Simulation summary

LAK on r2SCAN geometries gives GaN (P63mc) with Ge on 2.78% of the Ga sites (1.2×10²¹ cm⁻³) (periodic array of neutral dopants, at the undoped r2SCAN lattice, no spin-orbit coupling) (remark: not checked against measurements) a n/ND of 1.
optB88-vdW//rev-vdW-DF2 predicts that SiHOC(CF₃)(CHC(CF₃)(O)) adsorbed on the Ru(0001) surface (remark: the same calculation in rev-vdW-DF2 missed its lab check) has a formation energy referenced to gas-phase H₂O, CH₄, SiH₄, HF and H₂ of 5.93 eV.
r2SCAN gives hcp Zn (#194) (remark: not checked against measurements) a spin-summed Fermi surface area of 32.4 Å⁻², a ⟨vF⟩ of 16.4 ×10⁵ m/s and a g(EF), electronic density of states per atom at the Fermi level of 0.187 states/(eV atom).
r2SCAN gives regular Ga–O bond near the interface between amorphous In₃GaZn₂O₈ and amorphous Al₂O₃ on top of it (0.4 Å into the amorphous Al2O3 from interface 1, total charge 0, reaction: Ga-O + H2O → Ga-OH + H-O) (remark: one path at one site in one model; may include a change elsewhere in the stack; not checked against measurements) a forward activation energy of 0.92 eV.
optB88-vdW//rev-vdW-DF2 predicts that SiCl₂OC(CH₃)(CHC(CH₃)(O)) on the Si-terminated NiSi₂(111) surface (remark: the same calculation in rev-vdW-DF2 missed its lab check) has a formation energy referenced to gas-phase CH₄, H₂O, SiH₄, HCl and H₂ of 0.82 eV.
rev-vdW-DF2//r2SCAN+rVV10 predicts that TiCl4 adsorbed on a free monolayer of WS2 (coverage 0.72 per nm², intact) (remark: not checked against measurements) has a binding energy to the surface (negative if bound) of -0.40 eV.
r2SCAN+rVV10 gives Mo(CO)6 adsorbed on clean NiAl(110) surface (0.92 nm² surface unit cell) a closest C···Ni contact, C of the molecule to Ni of the surface of 1.79 Å, a closest O···Al contact, O of the molecule to Al of the surface of 2.03 Å, a closest C···Al contact, C of the molecule to Al of the surface of 2.31 Å, a largest relative Mo–C bond length change (elongation) in the adsorbed molecule of 10 % and a Bader net charge of the adsorbate of -1.46 e.
r2SCAN + SOC + Boltzmann transport with a constant mean free path gives tetragonal LuNi₂B₂C (#139) (structure optimized with r2SCAN) (remark: the same calculation in r2SCAN missed its lab check) a 295 K ordinary Hall coeff. (low field, B along a, − for electrons, + for holes) of -2.55 ×10⁻¹⁰ m³/C, an ordinary part of the weak-field Hall coefficient at 295 K for H//c (RH < 0 if electron-like) of -2.24 ×10⁻¹⁰ m³/C and an orientation-averaged normal Hall coefficient at 295 K (low field, negative for n-type conduction) of -2.44 ×10⁻¹⁰ m³/C.